Computed values

DFT-r2SCAN gives Sr₄Pt₂Cd₆AlGa₇ (I4̄2m, tetragonal) a density of electronic states g(E) within roughly 0.4 eV on either side of the Fermi level of 0.424 states/eV per atom.
DFT-HSE06 gives a Ge dopant on an In site (next to 8 Ag and 4 In) in Ag₅In₃ (Cmmm, orthorhombic) (1/12 substitution) a density of electronic states g(E) within roughly 0.4 eV on either side of the Fermi level of 0.267 states/eV per atom.
DFT-PBEsol predicts that a Fe dopant on a Co site (next to 6 Al, 2 Co and 4 Ta) in Ta₂Co₃Al₃ (P4̄m2, tetragonal) (1/12 substitution) (remark: doubtful) has a density of electronic states g(E) within roughly 0.4 eV on either side of the Fermi level of 0.983 states/eV per atom, a spin polarisation of the electronic states near the Fermi level of -5.27 %, a total spin moment ms of the cell of 5.822 μB and a maximum atom-resolved spin moment of 2.003 μB.
DFT-HSE06 gives a neutral As vacancy defect (next to 2 Bi and 4 Sb) in BiSbAs₂ (Pm, monoclinic) (32 atoms per supercell) a density of electronic states g(E) within roughly 0.4 eV on either side of the Fermi level of 0.172 states/eV per atom.